DFT results

B2Rh5Sc2V [P4/mbm, No. 127] / LDA / DOS within ~0.4 eV of E_F 0.626 states/eV per atom / spin polarisation in the vicinity of the Fermi level 31.27 % / largest on-site spin moment 0.908 μB
gold difluoride [Cmce, No. 64], two-dimensional crystal, 4 layers / rVV10 / cleavage energy E_cl 0.49 J m-2
Al3Cu2 [P-3m1, No. 164], Zn dopant on an Al site (Zn_Al) (6-fold site), 1 in 18 / PBEsol / DOS within ~0.4 eV of E_F 0.262 states/eV per atom
Ti2VSn2S10 [C2/m], sheet, 2 layers / rVV10 / work function φ 6.13 eV
Sr2Ni4SnSb3 [P-4m2], neutral Ni vacancy (site 2 of 3), 30-atom cell, from the pure elements / PET-OMat-S (machine-learned potential) / formation enthalpy 0.27 eV
AuBaSn [P-6m2, No. 187], (11-20) face, 4.9 Å film / SG4 (remark: doubtful) / DOS within ~0.2 eV of E_F 0.489 states/eV per atom
Co2FeMnNi8 [P-31m, No. 162] / PBEsol / enthalpy of formation -0.01 eV per atom
ordered InTe0.5Se0.5 [R-3m, No. 166], (11-20) face, 8.5 Å film / WC / DOS within ~0.2 eV of E_F 0.189 states/eV per atom
zincblende beryllium polonide, (110) face, 6.2 Å film / PET-MAD-S 1.6 (machine-learned potential) / surface energy 0.43 J m-2
CuIrZr [Cmcm, No. 63], (100) face, 8.4 Å film / HSE03 / work function φ 4.29 eV
ordered SnS0.5Se1.5 [Cm, No. 8], two-dimensional crystal, 1 layer / LAK (remark: doubtful) / E_vac − E_CBM 4.95 eV
Pd2In3 [P-3m1], Y substituting for Pd, 1 in 18 / HSE06 / DOS within ~0.4 eV of E_F 0.255 states/eV per atom
CGe2Si7 [R3m, No. 160] / GFN1-xTB (tight binding) / DOS within ~0.4 eV of E_F 0.092 states/eV per atom
Ti5Nb [Amm2], (010) surface, 9.8 Å film / r2SCAN / surface energy 1.98 J m-2
VNi2Al [P4/mmm], (110) surface, 3.7 Å film / HSE06 (remark: doubtful: the cells may be in different spin or electronic states, so their differences needn't come from the stated change) / DOS within ~0.2 eV of E_F 0.312 states/eV per atom
CaPd4Sn2 [I4/mcm, No. 140] / HSE06 (remark: doubtful: it includes the strain energy of another functional's geometry) / enthalpy of formation -0.82 eV per atom
cobalt pyrovanadate [C2/m, No. 12], (110) face, 9.8 Å film / HSEsol / largest on-site spin moment 2.712 μB
AgAu2Ca3In3 [P31m, No. 157], neutral antisite Au on the In sublattice (Au_In), 27-atom cell, from the pure elements / PBEsol / formation enthalpy -0.08 eV
magnesium titanate [P-1, No. 2] / MACE-MPA-0 (machine-learned potential) / enthalpy of formation -3.04 eV per atom; vs lab value: MgTiO3 (R-3): formation enthalpy = -3.2581 eV/atom (298 K)
As4Hf2Ni2Pd2Ti [Pm, No. 6] / PET-OMat-S (machine-learned potential) / bulk modulus B 129 GPa
LaSc2Y2 [P4/mbm, No. 127], (101) face, 11.5 Å film / AM05 / work function φ 2.09 eV
3R-CuLaO2, W dopant on a La site (W_La), 1 in 8 / SOGGA (remark: doubtful: it includes the strain energy of another functional's geometry) / substitution energy E_sub 7.47 eV
O5TiW [Cm, No. 8], (010) face, 9.4 Å film / PBEsol / ionisation energy 6.50 eV
Ag2BaIn4Rh [R-3m, No. 166], (11-20) face, 9.2 Å film / HSE06 / computed bandgap energy 0.00 eV
CoCu8 [I4/mmm, No. 139] / MACE-MPA-0 (machine-learned potential) / c44 86.21 GPa / Voigt-Reuss-Hill Poisson ratio ν_VRH 0.332 / polycrystalline longitudinal sound velocity 4.793 km/s / polycrystalline transverse sound velocity 2.404 km/s / elastic-constant Debye temperature T_D 351.4 K
beta-BiKP2Se6 / LDA / computed width of the largest electronic gap close to E_F 1.752 eV / computed energy separation between the highest filled and lowest empty states 1.752 eV
GeSi2 [I4_1/amd, No. 141], (101) face, 15.2 Å film, hydrogen-capped / r2SCAN / ionisation energy 4.65 eV
NiAs-type aluminum phosphide, Ni dopant on an Al site (Ni_Al), 1 in 18 / PBEsol / DOS within ~0.4 eV of E_F 0.233 states/eV per atom
Co2IrSc4 [R-3m, No. 166], Al dopant on a Co site (Al_Co), 1 in 8 / LDA (remark: doubtful: it includes the strain energy of another functional's geometry) / substitution energy E_sub -0.10 eV
InPd2Pt [P4/mmm, No. 123], Au dopant on a Pd site (Au_Pd), 12.5% Au / PBEsol / DOS within ~0.4 eV of E_F 0.683 states/eV per atom
IrPdCuGa [F-43m] / r2SCAN / atomic volume 13.5 A^3/atom
Ir2RhSn4 [P1, No. 1] / r2SCAN / atomic volume 20.0 A^3/atom